Ba3PtAu2P3 (space group R32); PET-OMat-S (machine-learned potential); lowest q = 0 optical phonon frequency ν_opt (minus sign if imaginary): 50.99 cm^-1
Ti6HfAl (space group P-6m2), +1% biaxial strain in the (0001) plane, other dimensions held; HSE06 hybrid DFT; lowest q = 0 optical phonon frequency ν_opt (minus sign if imaginary): -84.51 cm^-1
RbTlSb2S4 (space group C2); DFT (PBEsol); lowest q = 0 optical phonon frequency ν_opt (minus sign if imaginary): 26.95 cm^-1
Li2BeSiTe4 (space group I-4), at 2 GPa; DFT (PBEsol); calculated band gap: 1.25 eV